Simulation summary

We ran GGA-PBE on the tetragonal intermetallic PdAu (110) surface (P4/nmm, No. 129) (4.0 Å film) and found that its work function is 5.35 eV.
When trigonal tin germanide (SnGe2) (P3m1, No. 156) is calculated with optB86b-vdW, the density of states within about 0.4 eV of the Fermi level is 0.103 states/eV per atom.